formula, symmetry, experimental value, method, cell parameter a [Å]
NdB6, #221, a = 4.128 Å (cubic), PBE+D3, 4.104
B2 CsBr, -, "a = 4.29 Å (CsCl type (B2), 298 K)", hybrid DFT (HSE06), 4.357
L12 ErPt3, -, a = 4.05 Å (ordered Cu3Au type), vdW-DF2, 4.239
cubic Laves phase YRh2, -, a = 7.489 Å (C15 (MgCu2 type)), DFT (r2SCAN), 7.502